First-principles data

crystal	space group	system	functional	remark	result	experiment
w-BN	P6_3mc	(11-20) surface plane, 12.8 Å thick film	r2SCAN	-	ionization potential 6.91 eV	-
HfSiC2	P3m1	-	GLLB-SC	-	electron effective mass 0.42 m_0	-
ordered LiZn0.5Cd0.5P	P-4m2	Pb_Li (4-fold site), 6.25% Pb doping	PBEsol	-	calculated largest spacing between adjacent energy levels near the Fermi level 0.684 eV; calculated occupied-unoccupied gap 0.000 eV	-
Ge2 Pd3 Pt1 Si2	Cm	-	r2SCAN	doubtful: it includes the strain energy of another functional's geometry	ΔE_mix vs. Cm Pd2GeSi and Cm Pt2GeSi -10.82 meV atom⁻¹	-
rhombohedral MoS2	-	two-dimensional crystal, 4-layer	HSE06@PBE	doubtful	electron affinity χ 4.08 eV	MoS2 (P63/mmc): electron affinity 4 eV
ordered Mg0.25Zn0.75O	R3m	v_Zn× (site 3 of 3), 32-atom supercell	PBE	doubtful: the moment doesn't fit the electron count, so bands are partly filled on this k-mesh	net spin magnetization integrated over the cell 1.884 Bohr magnetons; maximum spin magnetic moment on a single atom 0.361 Bohr magnetons	-
Ag2 In5	C2/m	-	LDA	doubtful: it includes the strain energy of another functional's geometry	ΔEf 0.05 eV/atom	-
Al12 Ta1	-	(001)-oriented film, around 8 angstroms thick, outermost aluminum swapped out for titanium	PBE	doubtful	N(E) within ~0.2 eV of EF 0.998 states/eV per atom	-
rock-salt TiC	Fm-3m	-	SCAN	-	N(E) within ~0.2 eV of EF 0.127 states/eV per atom	-
ordered NbMoSe3Te0.5S0.5	P3m1	-	PBE+rVV10L	-	N(E) within ~0.4 eV of EF 0.448 states/eV per atom	-
LiC6	P6/mmm	neutral Li vacancy, 42-atom cell, Li-rich	r2SCAN	-	defect formation enthalpy ΔHf 0.29 eV	-
Mo3 S8 Ta1	P-6m2	Ta_Mo× (site 1 of 2), 36-atom supercell, referenced to the pure elements	PET-OMat-S (machine-learned potential)	doubtful: it includes the strain energy of another functional's geometry	defect formation enthalpy ΔHf -0.43 eV	-
InP	P4/nmm	sheet, 4 layers	PBE+D3(BJ)	-	work function φ 5.62 eV	InP (zincblende, F-43m): work function 4.7 eV (300 K)
PtBi2	I4/mmm	-	PBE	doubtful: it includes the strain energy of another functional's geometry	ΔEf -0.10 eV/atom	-
NaCl-type YS	-	(0 0 1) surface plane, 16.6 Å thick film	PBE	-	surface energy per unit area 0.54 J m-2	-
Co1 Pd1	Pmmm	-	PET-OMat-S (machine-learned potential)	-	volume per atom 13.3 Å³/atom	-
Mo1 N2 Ti1	P-3m1	(10-10) surface plane, 4.9 Å thick film	LDA	-	N(E) within ~0.2 eV of EF 0.515 states/eV per atom	-
Nb1 Se2	P6_3/mmc	two-dimensional crystal, 2-layer	PBE+D3(BJ)	-	N(E) within ~0.2 eV of EF 0.892 states/eV per atom	-
PtNi3Si4	Pm	Pd substituting for Ni (site 3 of 3), 8.33% Pd	PBE	-	a 5.295 Å; b-axis lattice constant 3.453 Å; c-axis lattice parameter 5.786 Å; ⟨dNN⟩ (dopant site, 10-fold coordination) 2.613 Å; per-atom volume change ΔV/V0 1.417 %	-
Ni1 Ru1	P4/mmm	(1 1 0) surface plane, 5.4 Å thick film	RPBE	doubtful: it includes the strain energy of another functional's geometry	surface energy per unit area 2.40 J m-2	-
Mg1 Te3 Zn2	P3m1	Sb_Mg, 1 of 4 replaced	r2SCAN	doubtful: the moment doesn't fit the electron count, so bands are partly filled on this k-mesh	calculated occupied-unoccupied gap 0.000 eV	-
Co3 Cu1 Ni2 Rh2	Fmm2	-	PBEsol	doubtful: it includes the strain energy of another functional's geometry	ΔE_mix vs. Pmm2 RhCo2Ni and Pmm2 RhCu2Ni 48.28 meV atom⁻¹	-
θ-Al2O3	C2/m	Zr_Al (4-fold site), 1 of 12 replaced	PBE	doubtful	maximum spin magnetic moment on a single atom 0.579 Bohr magnetons	-
CdPd5Au3In3Sn3	P3	middle pair	r2SCAN	-	N(E) within ~0.4 eV of EF 0.318 states/eV per atom	-